formula & symmetry & system & theory & remark & result \\
\hline
Fe$_{2}$MnPd & Fm$\bar{3}$m & - & PBEsol+SOC & - & net spin moment 2.34 μB/atom \\
C$_{4}$H$_{10}$Se & P1 & ε$_{biax}$ = +1.5% in the (010) plane & rVV10 & doubtful & average electron effective mass 0.94 m0 \\
GeInLiS$_{4}$ & I$\bar{4}$ & - & PBEsol+D3 & doubtful & direction-averaged hole mass m$_{h}$ (harmonic mean) 1.406 m0 \\
Cs$_{2}$F$_{6}$NaSb & Fm$\bar{3}$m & - & HSE06+BSE & - & binding energy of the first direct exciton 1.587 eV; lowest optically allowed excitonic transition energy 4.077 eV; E$_{onset}$ (α = 10 μm⁻¹) 3.888 eV; spectral reflectance at 589 nm 6.622 %; real part of the complex refractive index at 589 nm 1.693 \\
HgTe & P63/mmc & at 1 GPa & optPBE-vdW & doubtful & avg. Fermi velocity v$_{F}$ 2.821 10⁵ m/s \\
MnRh$_{2}$S$_{4}$ & Fd$\bar{3}$m & - & AM05 & - & computed band gap E$_{g}$ 0.54 eV \\
AsB$_{2}$Sb & R3m & using the B$_{2}$PSb cell parameters & PBEsol & - & elastic tensor component C$_{13}$ 68.46 GPa; elastic tensor component C$_{33}$ 348.6 GPa; elastic tensor component C$_{44}$ 98.02 GPa; VRH Poisson's ratio 0.216; v$_{L}$ (polycrystal) 7.015 km s⁻¹; aggregate shear-wave velocity V$_{S}$ 4.220 km s⁻¹ \\
PtSe$_{3}$TeV & C2/m & - & rev-vdW-DF2 & - & density of electronic states g(E) within roughly 0.4 eV on either side of the Fermi level 0.573 states/eV per atom; spin polarization near the Fermi level 46.31 %; largest local magnetic moment (spin contribution) 1.349 μ_B \\